Computed values

Calculations on a dilute Se solute in PrRhIn5 (space group P4/mmm) with DFT (r2SCAN) (remark: it replaces In; with a chemical potential of -0.39 eV for the replaced atom) yield an impurity solution energy relative to its pure element of -0.49 eV.
With r2SCAN+rVV10, we obtain for a Cs3In2Br9(10-11) slab (space group P63/mmc) (outermost layer Br (out of CsBr), subsurface Cs (out of CsBr) and Cs2Br6) a displacement of surface bromine atoms away from the middle of the slab of 0.04 angstrom.
With hybrid DFT (HSE06), we obtain for a substitutionally disordered alloy of (BaxSr1−x)2In2O5 (x = 0.643) (space group Ima2, orthorhombic) a calculated SOC-corrected band gap of 2.26 eV, a calculated smallest direct gap of 2.26 eV and a calculated bandgap bowing coefficient b of -0.12 eV.
In the lab, InSb (F-43m) shows an ionisation energy of 4.77 eV. With hybrid DFT (HSE06), we obtain for the (11-20) surface of wurtzite InSb (space group P63mc) (ending in InSb over InSb, from the bulk band edges) an ionization potential (IP) of 4.7 eV.